Calculations on the (110) Aurivillius-phase SrBi2Nb2O9 surface [Cmc2_1, orthorhombic] with r²SCAN+rVV10 (remark: perhaps lowered by a distortion) yield a surface energy γ of 1.2 J/m2.

With r²SCAN+rVV10, we obtain for the (011) As2 S5 surface [Fdd2, orthorhombic] a surface energy γ of 0.2 J/m2.

With r²SCAN, we obtain for the (001) Be1 Mg1 Te2 surface [I-42d, tetragonal] a surface energy γ of 0.6 J/m2.

Calculations on the (100) Al1 Ir1 Mg2 surface [F-43m, cubic] with r²SCAN yield a surface energy γ of 1.0 J/m2.

Calculations on the (11-20) Hg4 Se5 Zn1 surface [R3m, rhombohedral] with r²SCAN+rVV10 yield a surface energy γ of 0.3 J/m2.

Calculations on the (100) Br2 O5 Sb4 surface [P2_1/c, monoclinic] with r²SCAN+rVV10 yield a surface energy γ of 0.3 J/m2.

Calculations on the (20-21) surface of SrMg2Sb2 [P-3m1] with r²SCAN+rVV10 yield a surface energy γ of 0.7 J/m2.

With r²SCAN, we obtain for the (101) Co1 Nb1 Si1 surface [Pnma, orthorhombic] (spin polarisation off) a surface energy γ of 2.8 J/m2.

With r²SCAN, we obtain for the (001) As1 Rh1 Sb1 surface [P2_1/c, monoclinic] a surface energy γ of 1.1 J/m2.

Calculations on the (0001) In2 S1 Te1 surface [P3m1, trigonal] with r²SCAN+rVV10 yield a surface energy γ of 0.1 J/m2.

With r²SCAN+rVV10, we obtain for the (010) Cd2 S1 Te2 Zn1 surface [Cmc2_1, orthorhombic] a surface energy γ of 0.4 J/m2.

Calculations on the (100) surface of NaSr3 [Pm-3m] with r²SCAN yield a surface energy γ of 0.3 J/m2.

With r²SCAN, we obtain for the (101) surface of DyTiFe5Co6 [Imm2] a surface energy γ of 2.1 J/m2.

With r²SCAN+U, we obtain for the (11-21) Mn1 O6 Sb2 surface [P321, trigonal] (remark: may be polar) a surface energy γ of 1.3 J/m2.

Calculations on the (010) Bi2 F4 O1 surface [C2/c, monoclinic] with r²SCAN+rVV10 yield a surface energy γ of 0.5 J/m2.

Calculations on the (100) La2 Pd1 Se3 surface [Pnma, orthorhombic] with r²SCAN+rVV10 yield a surface energy γ of 0.8 J/m2.

Calculations on the (102) Cl1 Cs3 S1 surface [Pnma, orthorhombic] with r²SCAN yield a surface energy γ of 0.2 J/m2.

Calculations on the (0001) S3 Sb4 surface [R-3m, rhombohedral] with r²SCAN+D4 yield a surface energy γ of 0.1 J/m2.

With r²SCAN, we obtain for the (100) Ag3 Al2 K1 surface [Cmcm, orthorhombic] a surface energy γ of 0.7 J/m2.

With r²SCAN+rVV10, we obtain for the (101) tetragonal ZrO2 surface a surface energy γ of 1.4 J/m2. In experiments on ZrO2 (tetragonal, P42/nmc), the mean surface energy is 0.9 J/m² (nanostructure, surface enthalpy, nanocrystalline samples, area from XRD crystallite size, oxide melt solution calorimetry).

Calculations on the (110) wolframite NiWO4 surface with r²SCAN yield a surface energy γ of 1.0 J/m2.

Calculations on the (0001) C1 La2 surface [R-3m, rhombohedral] with r²SCAN yield a surface energy γ of 0.5 J/m2.

With r²SCAN, we obtain for the (10-1) Ir2 Mn1 surface [Cm, monoclinic] a surface energy γ of 2.5 J/m2.

With r²SCAN, we obtain for the (11-20) Ga1 Hf1 Zn1 surface [P-6m2, hexagonal] a surface energy γ of 1.6 J/m2.

Calculations on the (10-14) surface of In3Se [R-3m] with r²SCAN+rVV10 yield a surface energy γ of 0.4 J/m2.

With r²SCAN, we obtain for the (001) surface of CdAl4As4S [Cm] (remark: may be polar) a surface energy γ of 0.8 J/m2.

Calculations on the (131) Cr2 K2 Mn1 Se6 surface [C2/m, monoclinic] with r²SCAN yield a surface energy γ of 0.4 J/m2.

With PBEsol, we obtain for the (001) Cu2 Se2 Te1 surface [C2/m, monoclinic] (remark: perhaps lowered by a distortion) a surface energy γ of 0.1 J/m2.

With r²SCAN+rVV10, we obtain for the (001) As1 In1 S1 surface [Pnma, orthorhombic] a surface energy γ of 0.2 J/m2.

Calculations on the (100) Cr23C6-type Co20Al3B6 surface with r²SCAN yield a surface energy γ of 2.6 J/m2.

With r²SCAN, we obtain for the (0001) B4 Nb1 Sm1 surface [P6/mmm, hexagonal] a surface energy γ of 2.3 J/m2.

With r²SCAN, we obtain for the (21-30) wurtzite MgSe surface a surface energy γ of 0.5 J/m2.